With r2SCAN+rVV10, we obtain for ordered BeSnAs₀.₅P₁.₅ (C2, #5) a crystal density of 4.33 g/cm^3, an energy relative to competing phases of 2 meV per atom and a cohesive energy (E_coh) of 3.83 eV per atom.